First-principles data

[Stillinger-Weber (force field)] Cd5HgSe3Te3 [P3m1, #156]: shear modulus (VRH average) = 22.57 GPa, E_Hill = 58.40 GPa, elastic constant C11 = 78.62 GPa, elastic constant C12 = 33.28 GPa, elastic constant C13 = 29.51 GPa, elastic constant C33 = 83.05 GPa
[r2SCAN] Cd5ZnS5Te [P3m1, #156]: shear modulus (VRH average) = 16.96 GPa, E_Hill = 46.34 GPa, elastic constant C11 = 79.67 GPa, elastic constant C12 = 46.55 GPa, elastic constant C13 = 42.07 GPa